compound, functional, remark, bond dissociation enthalpy at 298 K [kJ/mol], Gibbs energy of reaction at 298 K and 1 bar [kJ/mol], Gibbs energy of reaction at 500 K and 1 bar [kJ/mol], Gibbs energy of reaction at 700 K and 1 bar [kJ/mol]
gas-phase reaction Ta(NtBu)(OMe)3 → Ta(NtBu)(OMe)2 + OMe, ωB97M-V//PBE0-D3(BJ), not checked against measurements, 465.3, 403, 360, 316
gas-phase reaction SnEt → Sn + Et, ωB97M-V//PBE0-D3(BJ), spin-orbit coupling is treated only roughly, 174.2, 140, 117, 93